According to TASK, Hf_Si near the o-phase Hf0.5Zr0.5O2(100)/amorphous SiO2 heterointerface (1.2 Å into the amorphous SiO2 from interface 2, at a site bonded to 4 O) (remark: one site in one model; a metastable level in HSE06; its rebonding leaves an atom further out short of a bond; the same calculation in HSE06 missed its lab check) has a (+1/0) charge transition level above the VBM of orthorhombic Hf0.5Zr0.5O2 of 0.15 eV.